Simulation summary

Formula  Case  Method  Remark  A_iso(⁴⁷Ti) [MHz]  ⁴⁷Ti anisotropic hyperfine coupling b (A∥ = a + 2b) [MHz]  ⁴⁷Ti QCC [MHz]  Atomic spin population (Voronoi partitioning) [electrons]
anatase (TiO₂)  titanium monovacancy, charge -3, spin 1/2, about C2v symmetry, nucleus: Ti with 6 O at 1.80 to 2.16 Å, 1.98 Å from the atom with the most spin, mean of 2 alike  DD-PBE0 on HSE06 geometries  this charge is never the stable one  4.08  -0.17  -15.8  -0.028